[r²SCAN] KBaMn2O5 in Immm: formation energy = -2.17 eV/atom
[GGA-PBE] Sc2NiB6 in P2/m: shear modulus = 153 GPa, Young's modulus = 367 GPa
[r²SCAN] Na3TaO4 in P2/c: bulk modulus = 79 GPa
[GGA-PBEsol] Ca5CdSn3 in R-3m: formation energy = -0.59 eV/atom
[HSE] KClO4 in F-43m: net magnetic moment = 0.00 μB/atom
[optB86b-vdW] PdSe6Br2 in P-1: density = 5.21 g/cm³, energy above competing phases = 26 meV/atom
[r²SCAN] CsTl3F4 in R3m: formation energy = -2.11 eV/atom
[r²SCAN] Ag5Re3O12 in P1, no spin: density = 5.70 g/cm³, cohesive energy = 4.75 eV/atom